First-principles data

AlFe3Tb2 (P63/mmc), (11-22) facet; r2SCAN meta-GGA; specific surface energy 1.46 J/m^2
Ba2HfTe4 (Pbam), (201) facet; r2SCAN+rVV10; specific surface energy 0.37 J/m^2
AlO6ScTe (P42nm), (100) facet; r2SCAN meta-GGA; specific surface energy 1.38 J/m^2
LaPt (Cmcm), (010) surface; r2SCAN meta-GGA; specific surface energy 0.83 J/m^2
AgDyMgPd (F-43m), (111) facet; r2SCAN meta-GGA; specific surface energy 1.18 J/m^2
vanadium(IV) oxide (VO2) (I4/m), (310) facet; r2SCAN meta-GGA; specific surface energy 0.52 J/m^2
Fe2O3Pr2Te2 (I4/mmm), (001) facet; r2SCAN meta-GGA (remark: may be polar); specific surface energy 1.18 J/m^2
Dy2MgO6Ti (Pm), (100) facet; r2SCAN meta-GGA (remark: may be polar); specific surface energy 0.86 J/m^2
GaGeSe (R-3m), (0001) facet; r2SCAN+D4; specific surface energy 0.12 J/m^2
GaReSi (P4/nmm), (110) facet; r2SCAN meta-GGA; specific surface energy 2.15 J/m^2
BCu2LaS4 (P3121), (11-21) facet; r2SCAN meta-GGA; specific surface energy 0.69 J/m^2
FrPbF3 (R3m), (10-11) surface; r2SCAN+rVV10; specific surface energy 0.22 J/m^2
Be13SnTe14 (P3m1), (0001) facet; r2SCAN+rVV10; specific surface energy 0.28 J/m^2
Al6HfTa (I4mm), (112) facet; r2SCAN meta-GGA; specific surface energy 1.57 J/m^2
AgBi2Se4Tl (R-3m), (0001) facet; r2SCAN+rVV10 (remark: may be polar); specific surface energy 0.51 J/m^2
Ca3AgHClF3 (Imm2), (017) surface; r2SCAN meta-GGA (remark: may be polar); specific surface energy 0.45 J/m^2
NiMoN2 (P63/mmc), (10-10) surface; r2SCAN meta-GGA; specific surface energy 2.70 J/m^2
Cl6TlV (C2/c), (312) facet; r2SCAN+rVV10; specific surface energy 0.24 J/m^2
CdRhSr2 (Fm-3m), (331) facet; r2SCAN meta-GGA; specific surface energy 0.39 J/m^2
Ag10In6P7 (P-4m2), (201) surface; r2SCAN meta-GGA; specific surface energy 0.77 J/m^2
B2N3Ti4 (P-3m1), (01-13) facet; r2SCAN meta-GGA; specific surface energy 1.79 J/m^2
Ge3Os4Re4Si10 (C2/c), (001) facet; r2SCAN meta-GGA (remark: may be polar); specific surface energy 2.00 J/m^2
Hg3O6U (R-3), (11-20) facet; r2SCAN meta-GGA; specific surface energy 0.35 J/m^2
Ba3IrO9Sc2 (P-3m1), (10-12) facet; r2SCAN meta-GGA; specific surface energy 1.28 J/m^2